Simulation summary

When Pd3CuGa4 [R3, no. 146] is calculated with r2SCAN, the 4p-projected electron count per Ga site in the occupied bands is 2.2 and the gallium 4p band centre (filled states only, Fermi level at zero) is -4.34 eV. We ran r2SCAN on Mg9InBi2 [P4/mmm, no. 123] and found that its interband imaginary permittivity ε″ at 3 eV is 10 and its interband imaginary permittivity ε″ at 5 eV is 2.3. We ran r2SCAN on AuSnP2 [C2/m, no. 12] and found that its formation enthalpy is -0.09 eV/atom. When Na5P3O10 [C2/c] is calculated with r2SCAN, the average Bader charge of Na is 0.90 e, the average Bader charge of P is 3.84 e and the average Bader charge of O is -1.60 e.